crystal	symmetry	system	method	remark	surface energy γ [J/m^2]
Zr3GaC	Cmcm	(010) surface	DFT (r2SCAN)	-	1.90
La17Sc6MoO36	P1	(001) surface	DFT (r2SCAN)	may be polar	0.99
Ba3 Mo4 O16 Sr1	No. 1	(001) face	DFT (r2SCAN)	-	0.54
P4 Sc3 Y1	No. 65	(010) face	r²SCAN+rVV10	-	0.99
Ir1 Nb2 Te6	No. 162	(0001) face	r²SCAN+rVV10	-	0.17
Al1 N2 Zr3	No. 194	(10-10) face	r²SCAN+rVV10	-	1.91
La2MgPd2	P4/mbm	(100) surface	DFT (r2SCAN)	-	0.96
ZrNi4Ge2	P42/mnm	(211) surface, no spin	DFT (r2SCAN)	-	1.81